DFT results

Q: What does DFT-PBEsol give for the V(In)× defect (4-fold site) in monoclinic AlInO₃ in Cm (supercell of 30 atoms)?
A: The total spin magnetic moment of the cell is 2.998 μB and the largest on-site spin moment is 0.637 μB.

Task: estimate the PBE+D3(BJ) result for a neutral W vacancy (site 2 of 4) in W4SSe7 in P3m1 (36-atom cell) (remark: doubtful).
Answer: total spin magnetic moment of the cell 0.374 μB and largest on-site spin moment 0.045 μB

Q: What does DFT-PBE give for As substituting for S (site 5 of 5) in Zr2Sn2S7Se in Cm (1 in 14)?
A: The total spin magnetic moment of the cell is 0.967 μB and the largest on-site spin moment is 0.332 μB.

Task: estimate the DFT-PBE result for the S(As) defect (site 3 of 5) in monoclinic ordered AlP₀.₃₇₅As₀.₆₂₅ in Cm (substitution level 1/10) (remark: doubtful).
Answer: total spin magnetic moment of the cell 0.277 μB and largest on-site spin moment 0.007 μB